DFT results

[r²SCAN+D4] Sb3AsTe6(10-3) surface [P21/m]: E_surf = 0.18 J/m2
[phonons alone in r²SCAN, at 300 K] Ag3SiS4 [I-42m]: electron MFP at 300 K from r²SCAN = 1.2 nm
[HSE06 with spin-orbit coupling] TiRuSi [Pnma]: Weyl node separation (nodes closest to EF, HSE06) = 0.00 Å⁻¹, log10 conduction-band electron density (cm⁻³, HSE06, T = 300 K) = 20.1
[r²SCAN+rVV10] Ca3MgSe4 [Pm-3m]: ΔEf = -2.08 eV atom⁻¹
[HSE] Ba4Ga2O7 [P21/c]: high-frequency dielectric constant = 3.45, lowest optical phonon frequency at Γ = 35 1/cm, highest Γ-point phonon frequency including LO–TO splitting = 710 1/cm
[a learned potential, at 300 K with vibrations, on a structure that the potential relaxed and DFT didn't] pseudobrookite-type CoTi2O5: volume at 300 K from a machine-learned potential including vibrational effects = 11.41 Å^3/atom
[r²SCAN] BaPb3O4(11-20) surface [P-62c]: E_surf = 0.42 J/m2
[r²SCAN] LaNiC2 [Amm2]: mean atomic volume = 13.9 Å^3/atom
[r²SCAN] Zr2Zn2In [Cmmm]: shear modulus = 66 GPa, tensile modulus = 164 GPa
[r²SCAN] SmMnSbO [P4/nmm] (remark: 4f moments left out): net magnetization = 0.00 μ_B/atom
[r²SCAN+U+rVV10] Ba2S3 [I41md]: lowest optical phonon frequency at Γ = 34 1/cm, highest Γ-point phonon frequency including LO–TO splitting = 478 1/cm
[HSE] CdGa4As4S [R3m]: calculated band-gap energy = 1.24 eV
[r²SCAN] YIr2Ga2 [P4/nmm], (101) surface: work function = 3.75 eV
[isotropic Eliashberg theory in PBEsol] Ti4N5 [I4/m]: isotropic Eliashberg Tc = 4.9 K
[r²SCAN] TaWSi4 [P4/mmm]: net magnetization = 0.00 μ_B/atom
[r²SCAN] Pr3Cu4Si4(100) surface [Immm]: E_surf = 1.42 J/m2